Calculated properties

formula, space group, case, method, remark, result
"AlN (10-10) surface, otherwise clean", -, "reaction NH3(g) + H* → NH2* + H2(g) (exchange with a surface group; the molecule's H atom bonds to the surface group's H atom, and the rest of the molecule stays on the surface) at a surface Al atom, 1.23 nm² cell", rev-vdW-DF2//r2SCAN+rVV10, not checked against measurements; a higher saddle may lie on the way; the barrier may be largely the molecule's release from another site; the saddle covers only a later part of the step; the saddle covers only part of the step; the saddle may be that of another motion, "Ea,rev (from adsorbed products) 0.04 eV"
vanadium nitride, "P-6m2, no. 187", "zinc diffusing by the vacancy mechanism, on N's site, paired with a vacancy of N", r2SCAN meta-GGA, a structure wasn't relaxed in its final electronic state, Bader charge on Zn at the saddle point -0.54 e; m_Zn at the TS 0.11 μB; saddle-point relaxation volume 14.3 Å^3; minimum Zn-V distance at the transition state 2.17 Å; minimum Zn-N distance at the transition state 2.66 Å
fivefold-coordinated site on the α-AlF3 (01-12) surface, -, "ligand transfer F* + SiCl4 → Cl* + SiFCl3, which hands Cl to a top Al atom (originally bonded to 5 F; already with 1 Cl in place of as many F), 1.92 nm² cell", r2SCAN+rVV10, -, zero-point energy change upon adsorption prior to reaction 0.03 eV
gas-phase dissociative ionization e⁻ + AsCl2(OiPr) → AsCl(OiPr) + Cl⁺ + 2 e⁻, -, -, CCSD(T)//ωB97X-D3(BJ), not checked against measurements, 0 K thermochemical limit for the reaction 16.29 eV
zincblende indium phosphide, "F-43m, no. 216", "C_{i} diffusion, path: the lowest for long-range travel, charge +2", DFT (PBEsol), a rival form or path lies close; the same calculation in r2SCAN missed its lab check, "ΔVm (> 0 if the migration barrier rises under compression) -0.5 Å^3; dE_m/dε for in-plane biaxial strain, (001) plane (ε > 0 in tension, min. over orientations) -42 meV/%; highest slope of migration energy vs. tensile biaxial strain in the (001) plane among hop orientations 90 meV/%; lower limit over orientations of the slope of hopping barrier versus tensile strain, uniaxial loading along [110] -42 meV/%; maximum strain derivative of the migration barrier over orientations, uniaxial stress along [110] (tensile strain positive) 74 meV/%"
wurtzite zinc oxide, -, "S_{O} center, charge 0, C3v symmetry, local vibrational mode: the highest of 2, 2-fold degenerate, in a phonon gap", r2SCAN meta-GGA, -, "fractional contribution of the defect's sulfur atom to the kinetic energy of the mode 0.69; maximum kinetic energy distribution (KED) fraction among the 3 zinc atoms 2.24 Å from the defect's sulfur 0.07; squared amplitude of the normalized mass-weighted eigenvector on a Zn atom 2.24 Å from the defect S, 2nd largest of 3 such values 0.07; kinetic energy fraction of the mode localised on the 3rd largest contributor of the 3 Zn neighbours at 2.24 Å from the defect S 0.07"
AlMo3, "Pm-3n, no. 223", "freestanding 1.42-nm-thick (100)-oriented thin film, 11 atomic layers, both faces Al/Mo-terminated", r2SCAN meta-GGA, -, Fermi-level DOS per atom 0.525 states/(eV atom)
HZO, "P21, no. 4", "Pt_{i} center, an ordered alloy", r2SCAN meta-GGA, -, Bader charge of the Pt atom in charge state +4 1.45 e; Bader charge of the Pt atom in charge state +2 0.74 e; Bader charge of the Pt atom in charge state 0 0.00 e; Bader charge of the Pt atom in charge state -4 -1.40 e
"initially bare hexagonal La2O3(0001), after adsorbing 7.5 HCl per nm²", -, 1.20 nm² cell, r2SCAN+rVV10, "a rebuilt layer, which a real surface needn't reach", "mean Bader charge before the modification, lifted surface O bonded to 1 H of the added atoms -1.38 e; average Bader charge after modification on lifted surface O bonded to 1 added H -1.33 e; ⟨d(O–La)⟩ before modification (unbroken back bonds, lifted surface O bound to 1 added H) 2.347 Å; average length of the remaining back bonds to La on the modified surface, for lifted surface O binding 1 added H 2.522 Å"
amorphous ternary oxide containing indium and gallium in a mole ratio of 1 to 1, -, "O atom (bonded to 2 In and 1 Ga; 3.90 Å from the defect) at an O vacancy (charge +2; the missing O was bonded to 1 In and 2 Ga; nearest metals Ga at 2.1 Å, In at 2.3 Å, Ga at 2.4 Å, Ga at 3.0 Å and In at 3.5 Å)", LAK on r2SCAN geometries, such values missed their lab check; a learned potential made the glass, electric quadrupole coupling constant C_Q of the O-17 nucleus 4.65 MHz
added chlorine atom in amorphous Ru70Ta30, -, "in one cell, at the highest saddle of the easiest endless path, with nearby atoms Ru 2.29, Ru 2.37, Ta 2.38, Ta 2.42, Ru 2.48, Ru 2.68, Ta 3.01 Å away, without zero-point energy", PBEsol on rescaled r2SCAN geometries, not checked against measurements; for H in metallic glasses such barriers are mostly above the measured ones; a learned potential made the glass, "Ea,perm (per atom, vs. Cl2 gas) 2.43 eV; diffusivity activation energy (Ea) 2.00 eV"
rhodium aluminide, "Pm-3m, no. 221", Co_{Rh} center, PBEsol on r2SCAN geometries, -, magnetic moment on the Co atom 0 μB
amorphous ternary oxide containing indium and zinc in a mole ratio of 1 to 1, -, "O atom (bonded to 1 In and 3 Zn; 2.91 Å from the defect) at interstitial H (charge -1; as H on metal; nearest metals Zn at 1.6 Å, Zn at 1.6 Å, In at 2.9 Å, In at 2.9 Å and In at 3.2 Å)", r2SCAN meta-GGA, "not checked against measurements; a learned potential made the glass; usually not the lowest form at this charge; includes a lasting rearrangement of the glass; without the cell's charged background, about 0.2 eV higher per unit of positive charge; with the core hole its sign may differ", "initial-state contribution to the O 1s binding energy shift from the average over O atoms in the defect-free film 0.06 eV; ΔEB(O 1s, initial state) with respect to the same site in the defect-free cell -0.04 eV"
reaction AlH(Cp)* → AlH* + (Cp)* on Al/Ru-terminated RuAl(110), -, -, harmonic transition-state theory on rev-vdW-DF2, "this method missed its lab check on barriers; an adsorbate's ring lies on the surface, and has nearly left its metal", log10 of the forward rate constant in s⁻¹ at 200 °C 9.2; log10 of the forward rate constant in s⁻¹ at 300 °C 10.1; log10 of the forward rate constant in s⁻¹ at 400 °C 10.7
the reaction Ni(iPr-dad)2* → Ni(iPr-dad)* + iPr-dad* on Ni/Si-terminated NiSi(111) precovered with 2.6 Si per nm², -, "1.54 nm² cell, iPr-dad: 1,4-diisopropyl-1,4-diazabutadiene", harmonic transition-state theory on RPBE//rev-vdW-DF2, "the saddle has no imaginary mode on a rigid slab; the surface itself rearranges; DFT didn't follow the whole path; may be too fast, as any rise to the separated fragments isn't counted", log10 of the probability of reaction per surface impingement from the gas at 300 °C -18.2
cubic yttrium oxide, -, "(N_{O}–F_{O}) defect complex, charge +1, spin 1/2, about C1 symmetry, nucleus: O with 4 Y at 2.26 to 2.30 Å, 2.95 Å from the atom with the most spin", PBEsol on HSE06 geometries, -, a_iso(¹⁷O) -3.34 MHz; ¹⁷O anisotropic hfi parameter (A∥ − a)/2 -5.60 MHz; ¹⁷O quadrupole coupling constant -0.51 MHz; net spin within the atom's Voronoi cell 0.035 electrons